DFT results

- potassium aluminium tetrafluoride in #127, neutral V_Al center, 24-atom cell, from the pure elements: PBE+D3 (remark: doubtful: it includes the strain energy of another functional's geometry) ΔE_f 16.79 eV
- ScGa₂AlO₆ in #8, neutral V_O center (next to 1 Ga and 2 Sc), 30-atom cell, from the pure elements: DFT (LDA) (remark: doubtful: it includes the strain energy of another functional's geometry) ΔE_f 5.34 eV
- A-type yttrium sesquioxide in #164, neutral Hᵢ center, 30-atom cell, O-rich: SevenNet-l3i5 (machine-learned potential) ΔE_f 1.44 eV
- awaruite (Ni₃Fe), neutral Ni_Fe center, 32-atom cell, Ni-rich: DFT-PBEsol ΔE_f 0.05 eV
- fcc iridium in #225, neutral V_Ir center, 27-atom cell, from the pure elements: DFT (LDA) (remark: doubtful: it includes the strain energy of another functional's geometry) ΔE_f 2.46 eV; vs experimental value: Ir (Fm-3m): vacancy formation energy 1.97 eV
- W4Se7Te in P3m1, neutral W vacancy (site 3 of 4), 36-atom cell, from the pure elements: rev-vdW-DF2 ΔE_f 4.73 eV
- ordered Hf₀.₅Zr₀.₅S₂ in #10, neutral Zr_Hf center, 24-atom cell, from the pure elements: DFT (LDA) (remark: doubtful: it includes the strain energy of another functional's geometry) ΔE_f 0.08 eV
- SnGe7 in R3m, neutral Ge vacancy (site 1 of 7), 32-atom cell, Sn-rich: DFT-PBEsol ΔE_f 1.15 eV